Crystal  Symmetry  System  Functional  Remark  E$_{form}$ [eV]
triclinic LaAu$_{10}$Ag$_2$  P-1  neutral Ag vacancy (site 2 of 2), 26-atom cell, from the pure elements  HSE06  doubtful: it includes the strain energy of another functional's geometry  0.6
V5RuGa2  P-4m2  neutral Ga-on-V antisite (site 1 of 2), 32-atom cell, from the pure elements  r2SCAN  -  0.3
tetragonal La$_2$AgAu$_3$Sn$_4$  P-4m2  neutral Au vacancy (5-fold site), 30-atom cell, from the pure elements  r2SCAN+SOC  doubtful: it includes the strain energy of another functional's geometry  1.0
SrTaIr2Al  I-4m2  neutral Ir vacancy, 25-atom cell, from the pure elements  PET-MAD-S 1.6 (machine-learned potential)  -  3.8
tetragonal SrRhGa$_3$  I4mm  neutral Ga vacancy (5-fold site), 25-atom cell, from the pure elements  rev-vdW-DF2  doubtful: it includes the strain energy of another functional's geometry  1.6
AcTlI  -  neutral I vacancy in a sheet, 24-atom cell, from the pure elements  r2SCAN+rVV10  doubtful: it includes the strain energy of another functional's geometry  3.9
Cu3NbSe3Te  R3m  neutral Te vacancy, 32-atom cell, from the pure elements  r2SCAN  -  3.6
monoclinic HgGa$_4$As$_4$S  Cm  neutral As vacancy (site 4 of 4), 30-atom cell, from the pure elements  PBEsol  -  3.2
tetragonal Pd$_{15}$AuIn$_4$  P4/mmm  neutral antisite In on the Pd sublattice (site 1 of 6), 40-atom cell, from the pure elements  PBEsol  doubtful  -1.4
triclinic SrYO  P-1  neutral O vacancy (site 1 of 2), 36-atom cell, from the pure elements  r2SCAN  -  6.7
monoclinic Cu$_{11}$Ga$_3$  Pm  neutral Cu vacancy (site 4 of 6), 28-atom cell, Ga-rich  PBEsol  -  0.7
tetragonal Mn$_4$Fe$_2$GeSi  P-4m2  neutral antisite Si on the Mn sublattice (site 3 of 3), 32-atom cell, from the pure elements  r2SCAN+rVV10  -  0.1
Cu2HgSnSe3Te  Cm  neutral Sn-on-Hg antisite, 32-atom cell, from the pure elements  PET-OMAD-S (machine-learned potential)  -  0.4
tetragonal Pt$_3$Cu$_2$  P4/m  neutral antisite Cu on the Pt sublattice (next to 4 Cu and 8 Pt), 30-atom cell, Pt-rich  PBEsol  -  0.0
rhombohedral Ag$_3$TiF$_7$  R3m  neutral Ar interstitial, 33-atom cell, from the pure elements  HSE06  doubtful: it includes the strain energy of another functional's geometry  1.8
GaAl6As6Sb  Cm  neutral As vacancy (site 4 of 6), 42-atom cell, from the pure elements  HSE06  doubtful: it includes the strain energy of another functional's geometry  4.1
tetragonal Ba$_2$Mg$_3$AlGe$_4$  P-4m2  neutral Ba vacancy, 30-atom cell, from the pure elements  r2SCAN  -  2.8
Ca2RhNi3Sb4  P-4m2  neutral Sb-on-Ca antisite, 30-atom cell, from the pure elements  PET-OMat-S (machine-learned potential)  -  2.3
rhombohedral Ba$_2$Mg$_{17}$  R-3m  neutral Ba vacancy, 38-atom cell, Ba-rich  r2SCAN+SOC  doubtful: it includes the strain energy of another functional's geometry  2.9
triclinic InAlPAs  P1  neutral Al vacancy (next to 3 As and 1 P), 32-atom cell, from the pure elements  LDA  doubtful: it includes the strain energy of another functional's geometry  4.2
Mg8Rh2Au  P-1  neutral H interstitial, 33-atom cell, from the pure elements  PET-OMat-S (machine-learned potential)  -  -0.2
hexagonal BaHfAs$_2$  P6$_3$/mmc  neutral Hf vacancy, 32-atom cell, from the pure elements  HSE06  doubtful: it includes the strain energy of another functional's geometry  6.4
K2NaAg3C6N6  P-31m  neutral N vacancy, 36-atom cell, from the pure elements  PBEsol+D3(BJ)  doubtful: it includes the strain energy of another functional's geometry  6.0
tetragonal BaSrGa$_2$Al$_2$  P4mm  neutral Ga vacancy (site 1 of 2), 24-atom cell, from the pure elements  LDA  doubtful: it includes the strain energy of another functional's geometry  2.0